DFT results

YPt₂Al₃ (space group P3̄m1, trigonal)
functional: BEEF-vdW
remark: doubtful
density of states within about 0.4 eV of the Fermi energy: 0.392 states/eV per atom

CaMnC₂O₆ (space group R3̄, rhombohedral), Fe_Mn, 1/4 substitution
functional: r²SCAN
net magnetic moment of the simulation cell (spin only): 19 μ_B
largest atomic spin magnetic moment: 4.568 μ_B

MnReFe₄Al₆ (space group C2/m, monoclinic)
functional: PBEsol+DMFT
highest long-lived on-site d-electron moment in the paramagnetic (PM) phase: 2.618 μ_B
maximum equal-time d-shell moment: 2.960 μ_B

Mg₂PtGaO₆ (space group R3, rhombohedral), Si_Ga, 1/4 substitution
functional: OFR2
remark: doubtful: it includes the strain energy of another functional's geometry
substitution energy: -2.75 eV

rhombohedral BiFeO₃, Si_Fe, 1/6 substitution
functional: HSE
remark: doubtful
computed width of the largest electronic gap close to EF: 1.353 eV

Ru₂CoNi₃Al₆ (space group P4mm, tetragonal), Al_Ni (q = 0) (next to 8 Al, 5 Ni and 1 Ru), 48 atoms/cell
functional: r²SCAN
mean radial displacement of the defect's first coordination shell (positive outward): 0.047 Å
largest host-atom relaxation distance: 0.113 Å

ScCuIn (space group P6₃/mmc, hexagonal), Scᵢ (q = 0), supercell size: 36 atoms, reference: pure elements
functional: BEEF-vdW
remark: doubtful: it includes the strain energy of another functional's geometry
ΔEf: 1.59 eV

Hf₂MnIr (space group Fm3̄m, cubic), v_Hf (q = 0), supercell size: 32 atoms, reference: pure elements
functional: MACE-MPA-0 (machine-learned potential)
ΔEf: 3.51 eV

(100) SrAu₂Zn₂ surface (space group I4/mmm, tetragonal), 6.3 Å slab
functional: GGA-PBEsol
surface formation energy: 0.91 J/m^2

(100) CdZn₄S₃Te₂ surface (space group Imm2, orthorhombic), 8.1 Å slab
functional: r²SCAN
CBM depth below vacuum: 3.62 eV

Mg2Au3Bi (space group P4/mmm), (110) surface, 4.7 Å film
functional: HSE
remark: doubtful
density of states within about 0.2 eV of the Fermi energy: 0.453 states/eV per atom

AgSnBi (space group I4mm)
functional: r²SCAN
computed band gap: 0.00 eV

Ta₂Nb₂As₃P₅ (space group P1, triclinic)
functional: DFT-LDA
remark: doubtful: it includes the strain energy of another functional's geometry
mixing energy relative to TaNbAs₄ and TaNbP₄ in the Cm structure: 15.22 meV per atom

Pb₄S₂SeTe (space group Pm, monoclinic), v_S (q = 0) (site 1 of 2), supercell size: 32 atoms, reference: pure elements
functional: HSE
remark: doubtful: it includes the strain energy of another functional's geometry
ΔEf: 2.32 eV

CaMg₂Cu₂ (space group Cmc2₁, orthorhombic)
functional: GGA-PBEsol
atomic volume: 20.2 Å³ per atom

Na₂LiTlCl₆ (space group R3, rhombohedral), v_Cl (q = 0) (site 1 of 2), supercell size: 40 atoms, reference: pure elements
functional: SevenNet-0 (machine-learned potential)
ΔEf: 0.73 eV

ZrRuCo₄ (space group F4̄3m, cubic)
functional: GGA-PBEsol
atomic volume: 12.4 Å³ per atom

Zn₃PbSe₄ (space group Pm3̄m, cubic)
functional: HSE
remark: doubtful: the cell and its end members may not have kept one structure
mixing energy relative to PbSe and ZnSe in the Fm3̄m structure: 138.2 meV per atom

GaSi₃C₃N (space group Pm, monoclinic)
functional: HSE
atomic volume: 10.5 Å³ per atom

(100) Cs₂MgBr₄ surface (space group I4/mmm, tetragonal), 8.0 Å slab
functional: HSE
ionization energy: 6.04 eV

V5Ni (space group Cmmm)
functional: MACE-MPA-0 (machine-learned potential)
ΔEf: -0.07 eV/atom

(101̄0) Zr₂TiAl₃ surface (space group P6₃/mmc, hexagonal), 9.3 Å slab
functional: HSE
density of states within about 0.2 eV of the Fermi energy: 0.699 states/eV per atom

Sr₃SSe₂ (space group Immm, orthorhombic), v_S (q = 0), 30 atoms/cell
functional: r²SCAN
mean radial displacement of the defect's first coordination shell (positive outward): 0.026 Å
largest host-atom relaxation distance: 0.052 Å

Ga₄AlP₃Sb₂ (space group Cm, monoclinic), P_Ga (q = 0) (site 2 of 4), supercell size: 30 atoms, reference: pure elements
functional: r²SCAN
ΔEf: 2.24 eV

Chevrel-type Mo₆CdS₈
functional: r²SCAN
density of states within about 0.4 eV of the Fermi energy: 0.541 states/eV per atom

(100) LaPtBN surface (space group P4/nmm, tetragonal), 9.5 Å slab
functional: PET-OMAD-S (machine-learned potential)
surface formation energy: 1.38 J/m^2

KAg₂SbSe₄ (space group I4̄2m, tetragonal)
functional: GGA-PBEsol
density of states within about 0.2 eV of the Fermi energy: 0.034 states/eV per atom

Sc₂FeAu (space group P4/mmm, tetragonal), Au_Fe (q = 0), supercell size: 32 atoms, reference: pure elements
functional: WC
remark: doubtful: it includes the strain energy of another functional's geometry
ΔEf: -1.18 eV

MgAg₂SnTe₂Se₂ (space group Fmm2, orthorhombic)
functional: HSE
mixing energy relative to MgAg₂SnTe₄ and MgAg₂SnSe₄ in the I4̄2m structure: 13.26 meV per atom

Cd₂HgZnSe₄ (space group Amm2, orthorhombic), v_Cd (q = 0), 32 atoms/cell
functional: HSE
computed HOMO-LUMO gap: 0.000 eV

SnSe₂, P_Se in a sheet, 1/24 substitution
functional: HSE
remark: doubtful: it includes the strain energy of another functional's geometry
substitution energy: 2.43 eV

KInH (space group R-3m), Sr substituting for K, 1 in 8
functional: r²SCAN
lattice constant a: 5.147 Å
c: 20.64 Å
average bond length at the dopant site (4 nearest neighbors): 2.721 Å
relative change in volume per atom: -0.179 %